## rutile TiO2 [P42/mnm], Ga on Ti's site next to Ga on Ti's site, charge -2
r²SCAN results
remark: such values missed their lab check, which had only other elements
initial-state EB(defective) − EB(pristine) for Ti 2p, averaged over 2 atoms 3.1 Å from the defect center: -0.20 eV
initial-state EB(defective) − EB(pristine) for Ti 2p, averaged over 2 atoms 4.4 Å from the defect center: -0.03 eV